Relaxed structures from a DFT study of these cases:
- an O vacancy with added 2 H near the interface of amorphous HfO2 on amorphous InGa3Zn2O8
- an O vacancy near the interface of amorphous HfO2 on amorphous InGa3Zn2O8

They can include metastable forms and reference structures, such as a clean host or a free molecule. Learned potentials proposed many of the starting structures, and made any amorphous part.

A periodic cell (Ga30Hf40In10O159Zn20, charge +2), relaxed in r2SCAN:
259
Lattice="11 0 0 0 11 0 0 0 25.96" pbc="T T T"
Ga 0.924 4.904 0.148
O 0.684 1.447 0.456
Ga 1.886 9.396 0.561
O 4.466 10.953 0.647
O 4.602 5.747 0.758
Zn 4.93 1.858 0.936
O 10.362 5.88 0.932
O 0.528 8.16 0.857
O 3.511 8.466 0.905
In 9.749 2.448 1.044
O 7.796 9.932 1.325
O 1.926 5.631 1.594
O 7.291 5.862 1.726
Zn 7.394 0.82 1.782
Zn 7.191 7.963 1.786
In 9.878 9.786 1.867
O 1.129 10.412 1.948
Zn 5.792 4.581 2.022
O 3.294 2.005 2.077
Ga 4.634 9.798 2.111
Ga 1.509 1.349 2.159
O 6.279 2.649 2.188
Zn 2.791 3.891 2.248
Ga 0.578 6.834 2.263
O 9.127 7.769 2.411
O 9.45 0.862 2.463
O 8.982 3.706 2.532
In 3.569 6.831 2.45
O 0.93 3.186 2.553
Ga 9.01 5.591 2.566
O 5.386 8.123 2.835
O 5.907 0.079 3.041
O 1.797 7.885 3.189
O 4.205 4.818 3.309
O 3.457 10.23 3.469
Zn 4.214 1.105 3.647
O 10.719 5.813 3.556
Zn 7.616 2.942 3.656
Ga 1.619 9.714 3.708
O 1.244 0.781 4.045
Ga 0.461 4.191 4.045
O 10.372 9.651 4.052
O 8.309 6.008 4.351
In 10.154 0.829 4.501
In 9.154 7.928 4.568
Ga 6.825 10.683 4.573
O 3.779 6.964 4.74
Ga 5.618 7.874 4.705
O 7.22 8.922 4.769
O 8.088 1.05 4.935
O 10.43 3.014 5.043
Ga 3.696 5.064 5.099
O 3.774 2.126 5.17
O 1.867 4.75 5.192
O 6.819 3.56 5.273
O 1.755 9.393 5.573
Ga 7.417 5.223 5.717
O 6.073 6.463 5.793
In 2.042 1.254 5.925
Ga 2.937 8.084 5.945
O 5.925 0.342 6.061
Zn 5.179 2.862 6.239
O 4.702 8.784 6.338
O 10.909 0.31 6.547
O 9.837 7.822 6.562
Zn 0.105 9.275 6.607
Ga 7.506 1.326 6.743
Ga 10.57 3.375 6.83
O 4.192 4.509 6.82
O 1.252 2.684 7.237
Zn 1.743 5.243 7.159
Ga 4.823 10.441 7.215
O 3.107 0.106 7.364
O 2.229 7.194 7.369
Zn 5.763 7.359 7.428
O 9.139 2.398 7.527
O 10.831 5.06 7.486
O 8.146 5.328 7.458
O 8.303 10.838 7.651
O 6.397 2.403 7.75
Ga 9.626 6.455 7.785
Ga 9.937 0.674 8.082
O 7.108 7.959 8.633
O 0.533 9.505 8.587
Ga 2.227 10.232 8.745
In 7.845 3.67 8.805
Ga 4.392 4.537 8.761
O 4.665 6.543 8.805
Zn 2.057 2.3 8.877
Ga 7.411 9.731 8.853
O 5.72 10.579 8.852
O 2.541 5.191 9.118
Ga 2.948 7.205 9.106
O 3.956 2.753 9.235
O 3.56 9.074 9.284
Zn 5.596 1.589 9.541
O 9.943 7.044 9.566
O 6.114 4.594 9.722
O 10.076 0.978 9.829
O 2.055 0.566 9.942
Ga 0.127 8.382 10.004
In 6.242 6.707 10.246
O 7.432 2.088 10.284
O 8.402 9.939 10.413
O 1.149 2.919 10.52
O 1.695 7.465 10.461
O 8.819 4.359 10.688
Ga 1.788 4.676 10.722
Ga 4.543 9.942 10.689
Zn 0.518 0.336 11.108
O 4.694 0.71 11.13
Ga 8.523 0.752 11.073
Ga 9.51 6.102 11.289
O 5.962 8.89 11.341
In 3.082 1.964 11.399
Zn 7.115 3.648 11.519
O 0.227 5.188 11.492
O 7.883 7.012 11.46
O 3.227 4.025 11.71
O 0.315 9.339 11.662
In 10.371 3.131 11.798
O 4.825 6.501 11.773
Ga 7.783 8.862 11.806
O 3.425 9.23 12.162
O 10.037 1.034 12.329
Ga 1.79 8.185 12.289
O 7.327 0.489 12.488
Ga 4.481 4.953 12.609
O 1.962 0.857 12.801
O 5.909 3.796 12.904
O 10.175 6.886 12.936
Zn 5.005 8.089 12.864
O 2.138 6.491 13.012
Zn 10.101 10.18 13.273
O 0.908 3.377 13.363
O 9.454 4.248 13.424
O 8.577 9.069 13.395
Hf 0.35 5.364 13.683
Zn 2.953 10.347 13.671
Hf 6.68 0.841 14.26
O 1.854 8.656 14.293
O 4.231 5.162 14.449
Hf 1.069 1.725 14.464
Zn 9.015 7.41 14.453
O 4.897 7.869 14.732
Hf 3.079 6.872 14.832
O 4.944 1.892 14.963
O 7.474 2.593 14.958
O 5.4 10.408 15.035
O 10.973 10.769 14.965
Hf 5.699 3.833 15.062
O 10.205 2.253 15.234
O 1.611 5.555 15.318
O 2.542 0.029 15.426
Hf 8.936 4.01 15.414
O 10.093 5.755 15.419
O 7.93 10.845 15.408
O 7.163 5.173 15.494
O 2.178 2.63 15.758
O 7.951 7.886 16.021
Hf 9.46 0.675 16.18
Hf 6.111 8.809 16.236
Hf 1.208 9.462 16.228
Hf 4.294 0.575 16.401
O 2.49 7.72 16.629
O 10.784 7.967 16.647
O 5.368 3.962 17.047
Hf 0.54 6.061 16.956
O 0.031 3.932 17.077
O 5.418 7.233 17.387
O 8.427 4.241 17.475
O 4.698 9.754 17.463
O 10.245 10.293 17.484
O 5.918 1.135 17.621
Hf 1.846 3.117 17.591
Hf 6.788 5.596 17.632
Hf 8.997 8.437 17.753
O 9.281 1.694 17.918
O 7.349 9.629 17.927
O 2.163 10.098 17.865
O 3.463 1.828 17.993
O 2.207 5.071 17.974
Hf 3.586 8.146 18.37
O 0.904 1.602 18.582
O 8.17 6.795 18.61
Hf 9.887 3.574 18.742
Hf 5.323 2.834 18.778
O 10.707 5.766 18.841
O 1.631 7.649 19.099
Hf 6.543 0.042 19.294
Hf 10.194 0.4 19.252
O 6.059 4.794 19.338
Hf 2.707 0.394 19.42
O 10.042 8.415 19.549
O 3.836 6.521 19.623
O 6.99 2.124 19.78
Hf 1.754 5.722 19.889
O 4.709 0.939 20.023
O 3.499 9.485 20.01
O 0.85 3.842 20.064
O 8.794 4.5 20.133
O 8.446 10.813 20.134
O 0.839 10.706 20.257
O 4.202 3.439 20.383
Hf 9.411 6.444 20.381
O 9.889 2.091 20.45
Hf 0.811 8.72 20.611
O 6.209 9.781 20.948
O 2.383 1.611 21.12
Hf 4.762 5.341 21.065
Hf 7.668 3.261 21.316
O 0.35 6.73 21.298
O 8.06 7.663 21.301
Hf 0.599 2.396 21.476
O 2.671 5.587 21.69
Hf 4.427 9.04 21.839
Hf 8.124 9.611 21.824
O 6.634 4.893 21.922
Hf 4.255 2.018 21.975
O 5.325 7.172 22
O 10.257 9.425 21.977
O 2.337 8.415 22.056
O 9.101 5.607 22.377
O 6.269 2.144 22.485
O 4.24 10.963 22.508
O 4.266 3.978 22.854
Hf 7.254 6.643 22.911
O 8.748 2.813 22.965
O 0.532 3.529 23.094
Hf 1.716 6.757 23.06
O 0.447 0.973 23.235
O 7.26 8.676 23.5
O 8.689 10.788 23.486
Hf 10.684 10.188 23.749
Hf 9.681 4.421 23.883
O 3.226 1.747 24.019
O 0.455 8.254 23.982
O 4.309 8.924 24.015
Hf 7.18 2.174 24.388
O 3.177 6.342 24.388
O 0.372 5.819 24.47
O 5.861 5.941 24.469
Hf 3.995 10.877 24.544
O 6.134 0.307 24.637
Hf 1.324 2.187 24.663
Hf 4.216 4.465 24.73
O 8.599 6.504 24.663
O 1.986 10.395 24.999
O 8.096 3.905 25.097
Hf 7.542 9.946 25.155
O 5.504 3.001 25.373
Hf 10.267 7.386 25.366
Hf 4.699 7.459 25.352
O 10.739 3.53 25.515
O 2.403 3.838 25.515
O 9.635 9.41 25.463
Zn 7.296 5.499 25.814
O 8.239 1.261 25.914
O 6.37 8.357 25.957

A periodic cell (Ga30Hf40In10O159Zn20), relaxed in r2SCAN:
259
Lattice="11 0 0 0 11 0 0 0 25.96" pbc="T T T"
Ga 0.905 4.883 0.208
O 0.665 1.42 0.415
Ga 1.898 9.356 0.528
O 4.431 10.945 0.616
O 4.593 5.726 0.707
O 0.673 8.004 0.764
O 3.531 8.452 0.879
Zn 4.906 1.85 0.954
In 9.705 2.433 1.011
O 10.337 5.828 0.95
O 7.739 9.959 1.322
O 1.93 5.6 1.631
O 7.277 5.861 1.714
Zn 7.356 0.839 1.788
Zn 7.196 7.963 1.778
In 9.843 9.847 1.836
O 1.087 10.375 1.861
Ga 1.478 1.343 2.13
O 3.266 1.986 2.052
O 6.308 2.61 2.137
Zn 5.837 4.55 2.091
Ga 4.635 9.78 2.087
Zn 2.789 3.862 2.329
Ga 0.581 6.819 2.279
O 9.174 7.795 2.271
O 9.409 0.884 2.444
In 3.569 6.819 2.436
O 0.905 3.192 2.511
O 8.958 3.687 2.485
Ga 9.004 5.549 2.539
O 5.398 8.106 2.784
O 5.854 0.063 3.025
O 1.777 7.879 3.205
O 4.24 4.801 3.281
O 3.404 10.189 3.392
Zn 4.143 1.039 3.642
O 10.699 5.805 3.558
Zn 7.678 2.847 3.653
Ga 1.545 9.72 3.654
O 1.228 0.78 3.979
Ga 0.455 4.174 4.04
O 10.421 9.649 3.958
O 8.268 6.032 4.267
In 10.155 0.82 4.495
In 9.192 7.928 4.461
Ga 6.825 10.667 4.529
O 3.808 6.968 4.669
Ga 5.666 7.856 4.659
O 7.26 8.908 4.668
O 8.087 1.026 4.919
O 10.351 3.017 4.977
O 6.762 3.562 5.141
O 1.907 4.751 5.127
Ga 3.747 5.07 5.082
O 3.729 2.045 5.162
O 1.812 9.511 5.531
Ga 7.398 5.186 5.637
O 6.089 6.461 5.759
Ga 2.977 8.156 5.817
In 2.033 1.098 5.943
O 5.963 0.28 6.051
Zn 5.204 2.786 6.123
O 4.748 8.744 6.317
O 9.908 7.823 6.408
O 10.863 0.227 6.511
Zn 0.185 9.241 6.62
O 4.35 4.483 6.725
Ga 7.554 1.208 6.771
Ga 10.495 3.33 6.782
Zn 1.695 5.355 7.037
O 1.119 2.531 7.169
Ga 4.879 10.377 7.206
O 10.808 5.054 7.292
O 2.274 7.272 7.252
O 3.21 0.111 7.42
O 8.127 5.257 7.363
Zn 5.872 7.319 7.42
O 9.107 2.313 7.519
Ga 9.581 6.425 7.539
O 6.386 2.329 7.677
O 8.323 10.752 7.75
Ga 9.97 0.632 8.093
O 0.726 9.496 8.538
Ga 4.372 4.521 8.642
O 7.255 7.867 8.614
Zn 1.971 2.749 8.799
In 7.731 3.572 8.839
O 2.497 4.907 8.798
O 4.655 6.609 8.821
Ga 3.053 7.445 8.929
Ga 2.282 10.456 8.868
O 5.747 10.483 8.869
Ga 7.457 9.648 8.991
O 3.947 2.723 9.203
Zn 5.481 1.481 9.261
O 10.061 7.124 9.251
O 3.473 9.199 9.531
O 6.047 4.619 9.565
O 10.1 0.884 9.853
Ga 0.404 8.264 9.857
O 1.929 0.812 9.973
O 9.145 4.259 10.193
In 6.283 6.626 10.221
O 1.79 7.04 10.185
O 7.399 1.893 10.272
O 1.142 3.289 10.502
Ga 1.763 5.123 10.582
Ga 9.588 5.972 10.616
O 8.459 9.886 10.621
Ga 4.689 9.926 10.838
O 6.099 8.682 11.047
O 4.712 0.823 11.096
Zn 0.482 0.298 11.214
Ga 8.647 0.736 11.154
In 3.013 2.184 11.24
O 8.155 6.817 11.361
O 0.514 9.274 11.423
O 3.249 4.369 11.503
O 0.111 5.529 11.547
In 10.34 3.276 11.626
Zn 6.197 2.056 11.795
Ga 7.838 8.656 11.832
O 10.085 1.309 12.339
O 5.684 6.26 12.285
O 4.028 9.36 12.485
O 7.271 0.59 12.627
Ga 4.535 4.882 12.626
O 2.012 0.994 12.777
Ga 0.967 8.228 12.849
O 5.618 3.406 12.972
O 2.006 6.648 13.027
Zn 5.426 8.145 13.15
Zn 7.514 5.869 13.175
O 0.707 3.586 13.315
O 9.192 4.657 13.343
O 10.379 7.463 13.419
O 7.484 8.205 13.556
Zn 3.022 10.456 13.58
Hf 0.223 5.528 13.709
Hf 0.877 1.834 14.262
O 1.805 8.754 14.406
Hf 6.741 0.765 14.51
O 4.146 5.121 14.453
Hf 3.048 6.911 14.809
Zn 9.058 7.663 14.77
O 7.078 5.15 15.049
O 4.857 7.802 14.987
O 4.937 1.771 15.146
O 10.049 2.393 15.138
Hf 5.571 3.731 15.111
O 0.181 0.05 15.241
O 7.412 2.551 15.16
O 1.566 5.598 15.311
O 5.566 10.334 15.327
Hf 8.85 4.073 15.399
O 8.176 10.73 15.359
O 2.776 10.815 15.425
O 10.07 5.762 15.502
O 2.039 2.532 15.644
Hf 9.55 0.76 16.198
O 7.915 7.716 16.297
Hf 1.248 9.593 16.261
Hf 6.12 8.697 16.412
Hf 4.274 0.426 16.568
O 2.485 7.704 16.682
O 10.761 8.041 16.661
Hf 0.559 6.133 16.976
O 0.022 3.959 17.095
O 5.452 4.014 17.097
O 8.377 4.381 17.39
Hf 1.822 3.11 17.476
O 5.379 7.177 17.588
O 10.22 10.347 17.596
O 5.948 1.14 17.7
O 4.792 9.697 17.734
Hf 6.779 5.657 17.846
O 9.3 1.79 17.942
Hf 9.05 8.49 17.886
O 2.272 10.254 17.855
O 3.47 1.891 17.992
O 2.192 5.037 18.005
O 7.397 9.661 17.986
Hf 3.557 8.11 18.443
O 0.913 1.693 18.628
Hf 5.312 2.832 18.81
Hf 9.896 3.652 18.758
O 10.667 5.808 18.828
O 8.134 6.867 18.786
O 1.588 7.656 19.1
Hf 6.517 0.024 19.337
Hf 10.152 0.48 19.303
O 6.023 4.83 19.44
Hf 2.671 0.478 19.48
O 10.07 8.425 19.637
O 3.775 6.519 19.715
O 6.959 2.139 19.831
Hf 1.724 5.724 19.922
O 4.662 0.936 20.048
O 8.707 4.546 20.078
O 3.323 9.483 20.099
O 0.711 3.925 20.151
O 8.433 10.837 20.181
O 0.807 10.76 20.262
O 4.208 3.436 20.428
Hf 9.426 6.457 20.439
O 9.82 2.166 20.494
Hf 0.879 8.768 20.662
O 6.193 9.766 20.991
O 2.347 1.695 21.167
Hf 4.718 5.33 21.177
Hf 7.686 3.279 21.345
O 0.363 6.758 21.316
O 8.098 7.674 21.368
Hf 0.546 2.436 21.528
O 2.618 5.547 21.733
Hf 4.399 9.045 21.874
Hf 8.149 9.618 21.869
Hf 4.241 2.039 22.025
O 6.623 4.89 21.974
O 5.32 7.178 22.025
O 10.299 9.471 21.997
O 2.317 8.4 22.149
O 9.101 5.553 22.362
O 6.26 2.152 22.489
O 4.199 10.973 22.505
O 4.258 3.998 22.899
Hf 7.257 6.641 22.938
O 8.731 2.821 23.01
O 0.515 3.568 23.124
Hf 1.667 6.726 23.11
O 0.429 0.997 23.237
O 7.288 8.676 23.529
O 8.718 10.775 23.513
Hf 10.719 10.186 23.796
Hf 9.648 4.443 23.949
O 3.211 1.748 24.031
O 0.369 8.214 23.98
O 4.323 8.934 24.01
Hf 7.151 2.17 24.401
O 3.176 6.358 24.382
O 0.346 5.809 24.52
O 5.868 5.942 24.462
Hf 3.965 10.877 24.549
O 6.109 0.299 24.602
Hf 1.306 2.212 24.665
O 8.605 6.423 24.655
Hf 4.2 4.481 24.804
O 1.944 10.337 24.937
O 8.092 3.863 25.174
Hf 7.537 9.982 25.176
O 5.481 2.989 25.364
Hf 10.237 7.382 25.43
Hf 4.714 7.463 25.351
O 10.731 3.515 25.519
O 2.381 3.846 25.513
O 9.655 9.418 25.517
Zn 7.253 5.466 25.825
O 8.229 1.199 25.858
O 6.387 8.351 25.934

A periodic cell (Ga30Hf40In10O159Zn20, charge -2), relaxed in r2SCAN:
259
Lattice="11 0 0 0 11 0 0 0 25.96" pbc="T T T"
O 0.636 1.282 0.317
Ga 0.878 4.778 0.254
Ga 1.84 9.296 0.527
O 4.277 10.979 0.617
O 4.518 5.688 0.698
O 0.679 7.893 0.7
O 10.278 5.759 0.938
O 3.495 8.438 0.874
Zn 4.774 1.873 0.989
In 9.664 2.474 1.043
O 7.688 9.94 1.312
Zn 7.281 0.843 1.714
O 1.851 5.496 1.698
O 7.183 5.879 1.664
Zn 7.114 7.963 1.779
In 9.796 9.854 1.784
O 1.028 10.328 1.851
Ga 1.383 1.312 2.067
O 3.146 2.034 2.122
O 6.23 2.632 2.089
Zn 5.731 4.581 2.113
Ga 4.524 9.773 2.06
O 9.139 7.79 2.208
O 0.568 3.079 2.276
Ga 0.5 6.771 2.258
O 9.326 0.886 2.393
O 8.86 3.728 2.536
Ga 8.896 5.603 2.49
In 3.456 6.796 2.469
Zn 2.682 3.835 2.701
O 5.256 8.088 2.807
O 5.747 0.074 2.94
O 1.675 7.887 3.12
O 4.251 4.947 3.367
O 3.328 10.16 3.408
O 10.57 5.805 3.545
Zn 7.537 2.825 3.624
Zn 4.006 0.993 3.678
Ga 1.477 9.701 3.681
Ga 0.175 4.079 3.831
O 10.331 9.688 3.91
O 1.172 0.804 3.956
O 8.111 6.167 4.16
In 10.075 0.845 4.428
In 9.099 8.005 4.418
Ga 6.738 10.695 4.435
O 1.9 4.281 4.516
O 7.133 8.934 4.617
Ga 5.473 7.96 4.671
O 7.984 1.07 4.824
O 3.438 6.973 4.823
O 10.254 2.988 4.978
O 6.551 3.638 5.03
Ga 3.427 5.134 5.135
O 3.651 2.014 5.198
Ga 7.168 5.285 5.415
O 1.661 9.431 5.542
O 5.835 6.497 5.684
O 5.883 0.283 5.956
In 1.866 1.333 5.981
Zn 4.995 2.995 6.086
Ga 2.791 8.132 6.076
O 4.596 8.787 6.306
O 10.83 0.35 6.416
O 9.746 8.009 6.387
Ga 7.451 1.225 6.684
Zn 0.077 9.353 6.651
Ga 10.36 3.504 6.752
O 3.991 4.599 6.81
O 10.585 5.291 7.031
O 7.956 5.314 7.086
Ga 4.743 10.469 7.117
O 0.934 2.688 7.333
O 3.05 0.155 7.396
O 8.966 2.374 7.396
Zn 5.679 7.333 7.383
O 6.224 2.386 7.492
Ga 9.172 6.678 7.511
O 2.046 7.551 7.654
O 8.297 10.818 7.673
Ga 9.922 0.723 7.988
Zn 0.972 5.948 8.088
O 7.425 7.733 8.203
In 7.456 3.824 8.468
O 0.483 9.854 8.593
Ga 4.072 4.744 8.726
O 5.763 10.52 8.67
Ga 7.495 9.53 8.806
O 4.526 6.843 8.87
Ga 2.224 10.479 8.902
Zn 5.429 1.663 9.095
Zn 1.62 2.67 9.052
O 3.7 2.911 9.091
O 10.297 6.956 9.097
O 5.854 4.75 9.419
Ga 2.856 7.551 9.381
O 2.353 5.569 9.49
O 9.215 4.222 9.575
O 3.491 9.334 9.605
O 10.181 1.197 9.709
Ga 10.803 8.707 9.898
O 1.978 0.83 10.085
O 7.266 2.3 10.056
In 6.297 6.684 10.114
O 9.039 9.362 10.051
Ga 9.038 2.476 10.475
Ga 9.682 5.757 10.452
O 6.522 8.907 10.475
O 1.39 7.908 10.603
Ga 4.977 10.053 10.607
O 4.973 0.949 10.835
O 1.32 3.257 10.861
O 8.232 6.702 11.044
Zn 0.387 0.492 11.124
In 3.288 2.219 11.158
Ga 1.897 5.023 11.327
Ga 8.142 8.549 11.441
O 3.616 4.275 11.604
O 10.983 5.406 11.69
Zn 6.391 2.095 11.83
O 0.049 9.647 11.846
O 5.459 6.597 12.021
In 10.475 3.076 12.33
O 4.594 9.485 12.325
Ga 1.146 8.145 12.494
Ga 4.995 4.947 12.556
O 7.418 0.74 12.653
O 2.065 6.398 12.795
O 0.263 1.177 13.039
O 3.14 1.223 12.979
O 5.918 3.475 13.145
Zn 5.796 8.201 13.142
O 7.712 8.639 13.166
O 1.175 3.742 13.536
O 10.624 7.552 13.53
Zn 3.488 10.354 13.528
Zn 10.342 10.458 13.47
O 9.562 4.318 13.79
Hf 0.154 5.608 13.887
O 2.229 8.679 14.008
Hf 1.856 2.027 14.222
O 4.291 5.242 14.303
Hf 7.305 0.71 14.517
Zn 9.049 8.157 14.473
Hf 3.211 6.906 14.613
O 5.024 7.839 14.904
O 8.893 10.516 14.876
O 5.619 1.753 15.2
O 0.312 10.39 15.158
O 8.671 2.087 15.339
Hf 5.209 3.712 15.25
O 1.64 5.775 15.3
O 6.072 10.302 15.382
O 3.046 10.85 15.374
O 3.153 2.965 15.561
Hf 8.865 4.143 15.69
O 6.989 4.822 15.657
O 10.072 5.825 15.717
O 0.795 1.767 15.93
Hf 10.057 0.733 16.149
O 8.072 7.866 16.076
Hf 1.614 9.35 16.14
Hf 4.659 0.407 16.462
Hf 6.21 8.562 16.451
O 2.819 7.642 16.563
O 0.04 8.012 16.798
O 0.045 3.912 17.023
Hf 0.653 6.06 17.05
Hf 1.913 2.92 17.265
O 5.282 3.885 17.272
O 5.489 7.037 17.626
O 4.802 9.638 17.637
O 10.008 10.292 17.599
O 8.448 4.175 17.689
O 6.095 1.055 17.769
Hf 9.152 8.376 17.795
O 3.544 1.663 17.892
O 9.601 1.731 17.917
Hf 6.789 5.403 17.881
O 2.176 10.069 17.871
O 2.204 4.805 18.01
O 7.401 9.461 18.052
Hf 3.668 7.966 18.444
O 1.095 1.69 18.721
O 8.219 6.712 18.655
Hf 10.087 3.549 18.848
Hf 5.308 2.667 18.916
O 10.758 5.674 18.884
O 1.698 7.462 19.025
Hf 10.18 0.363 19.301
Hf 2.7 0.383 19.394
Hf 6.577 10.879 19.374
O 6.171 4.567 19.574
O 10.136 8.306 19.588
O 3.864 6.323 19.68
O 7.002 1.972 19.892
Hf 1.804 5.559 19.928
O 4.683 0.835 20.04
O 3.399 9.328 20.057
O 8.878 4.42 20.219
O 0.85 10.634 20.209
O 8.474 10.723 20.182
O 0.762 3.846 20.287
Hf 9.464 6.383 20.428
O 9.889 2.018 20.502
O 4.158 3.346 20.46
Hf 0.944 8.647 20.569
O 6.219 9.688 21.032
O 2.381 1.517 21.177
Hf 4.743 5.225 21.238
Hf 7.647 3.228 21.314
O 0.414 6.674 21.279
O 8.082 7.597 21.31
Hf 0.591 2.279 21.534
O 2.666 5.506 21.759
Hf 4.408 8.962 21.88
Hf 8.201 9.527 21.865
O 5.327 7.105 22.007
O 10.336 9.391 21.956
Hf 4.214 1.94 22.058
O 6.64 4.825 22.061
O 2.315 8.339 22.132
O 9.147 5.603 22.412
O 6.227 2.08 22.502
O 4.211 10.885 22.511
O 4.245 3.919 22.927
Hf 7.281 6.597 22.947
O 8.685 2.792 22.989
O 0.476 3.468 23.11
Hf 1.64 6.665 23.106
O 0.447 0.901 23.216
O 7.322 8.609 23.53
O 8.745 10.697 23.498
Hf 10.745 10.097 23.777
Hf 9.643 4.37 23.927
O 0.318 8.114 23.939
O 3.182 1.652 24.019
O 4.314 8.853 24.003
Hf 7.099 2.136 24.402
O 3.148 6.318 24.383
O 0.336 5.726 24.531
O 5.841 5.911 24.464
Hf 3.92 10.788 24.547
O 6.07 0.233 24.623
Hf 1.274 2.16 24.645
O 8.559 6.356 24.685
Hf 4.154 4.445 24.827
O 1.904 10.194 24.886
O 8.088 3.792 25.192
Hf 7.531 9.95 25.161
O 5.435 2.948 25.364
Hf 10.206 7.304 25.416
Hf 4.686 7.405 25.371
O 10.703 3.444 25.502
O 2.345 3.783 25.479
O 9.656 9.361 25.515
O 8.195 1.147 25.826
Zn 7.208 5.377 25.809
O 6.334 8.354 25.928
